ordered Cd0.5Zn0.5VO3 (P-1)
functional: r2SCAN
mean atomic volume: 13 Å³ per atom